| crystal | symmetry | functional | result |
|---|---|---|---|
| IrFe3Hf2 | No. 194 | r²SCAN | mean atomic volume 14.8 Å3/atom |
| CrMoW4 | No. 123 | r²SCAN | ρλ along the worst axis 8.88 ×10⁻¹⁶ Ω m² |